Calculated properties

optB88-vdW run on Sr₂TeH₂ (100) (I4/mmm, No. 139), film 12.3 angstroms in thickness finished: electron affinity = 1.21 eV
DFT-LDA run on Y3Pd2Ga3Ge (P-62m), (10-10) surface, 19.1 Å film finished: density of states within about 0.2 eV of the Fermi energy = 0.462 states/eV per atom
DFT (PBEsol) run on KLa₂TaO₆ (R3, No. 146), titanium on the tantalum site (TiTa), 1 in every 4 substituted finished: ΔE_sub = 2.40 eV
HSE06 hybrid DFT run on Mn₂GeSe₄ (I4̄2m, No. 121) (remark: not the ground state) finished: max. atomic spin moment ms = 4.505 Bohr magnetons
r2SCAN meta-GGA run on zinc thiogallate (P4̄2m, No. 111), arsenic on the sulfur site (AsS), 1 in every 16 substituted finished: ΔE_sub = 2.03 eV
GAM run on Hf₂TiV₂S₁₀ (P3̄m1, No. 164), bismuth on the vanadium site (Bi(V)), 1 in every 6 substituted (remark: doubtful: the cells may differ in a second way, such as a distortion that only some of them made, so their differences needn't come from the stated change) finished: density of states within about 0.4 eV of the Fermi energy = 0.329 states/eV per atom, spin polarization P close to the Fermi level = 69.99 %, max. atomic spin moment ms = 1.590 Bohr magnetons
DFT (PBEsol) run on CoNi₂Sn₄ (110) (C2/m, No. 12), film 11.3 angstroms in thickness finished: surface formation energy = 1.34 J/m²
HSE06 hybrid DFT run on ordered Ta₀.₅Nb₀.₅C (001) (I4₁/amd, No. 141), film 8.9 angstroms in thickness (remark: doubtful: it includes the strain energy of another functional's geometry) finished: surface formation energy = 1.66 J/m²